- PbGd15O24 [P1]: r²SCAN (remark: the magnetic order is undecided) maximum local magnetic moment 6.85 μ_B, μ0M 0.00 T, energy advantage of parallel spin alignment over the best alternative arrangement -5 meV per magnetic atom
- As2CdIn2Te [P3m1]: r2SCAN+rVV10 G 22 GPa, tensile modulus 58 GPa
- Ca3CeNaO13V3 [P-1]: r2SCAN+U ρ_calc 3.76 g/cc, formation energy with respect to competing phases 30 meV per atom
- C8Mo2Nb7 [C2/m]: r²SCAN cell volume per atom 12 Å^3/atom
- Be4Mg3Te7 [C2], Li-for-Be substitution: the study of a defect (r2SCAN, against HSE06's band edges, with one trapped carrier's self-interaction removed) E_form (mid-gap Fermi level, growth conditions favoring the defect) -0.08 eV
- Nb4SbSi2Zr [I4/mcm]: r²SCAN ρ_calc 7.53 g/cc, formation energy with respect to competing phases 76 meV per atom, cohesive energy 6.05 eV atom⁻¹, N(EF) 0.46 per eV per atom
- Sc5SiTe5 [C2/m]: r2SCAN+rVV10 cell volume per atom 26 Å^3/atom
- BPd2 [Pnnm], (110) surface plane, slab: large: the study of adsorption in BEEF-vdW (on RPBE's structures) σ_BEEF-vdW(ΔE_ads(H)) 0.10 eV, σ_BEEF-vdW(ΔE_ads(S)) 0.11 eV, BEEF-vdW error estimate for the adsorption energy of hydrogen relative to that of sulfur 0.15 eV